DFT results

- Mg2HfSiO6 [Cc, no. 9]: PBEsol mean atomic volume 11 Å^3/atom
- beta-Si3N4, -0.75% biaxial strain in the (10-10) plane: GFN1-xTB (tight binding) theoretical energy gap 4.8 eV [measured: unstrained Si3N4 (amorphous): band gap = 5.0 eV (approximate value)]
- ordered Ge1.5Si1.5N4 [P-6, no. 174], -2% uniaxial strain along [0001]: PBE lattice parameter along the a axis 7.946 angstrom, lattice parameter c 2.966 angstrom, theoretical density 4.241 g/cc, average nearest-neighbor distance 1.775 angstrom, shortest Ge nearest-neighbour distance 1.832 angstrom, maximum first-shell bond length around germanium 1.876 angstrom
- WS2, nanosheet, +3% biaxial strain in its plane: LDA (remark: without LO-TO splitting) top zone-centre optical mode 427 cm⁻¹
- CsCuO2 [Cmcm, no. 63], +1.5% biaxial strain in the (001) plane, other dimensions held: TPSS (remark: doubtful) reciprocal of the direction-averaged inverse hole effective mass 2.331 m_0
- Hg6SSe3Te2 [P3m1]: r2SCAN mean atomic volume 31 Å^3/atom
- ordered Sn0.2Ge0.4Si0.4 [Cm, no. 8], -3% biaxial strain in the (100) plane: MACE-MPA-0 (machine-learned potential) mean atomic volume 23 Å^3/atom
- CoF2, nanosheet: r2SCAN conduction band minimum below the vacuum level 4.8 eV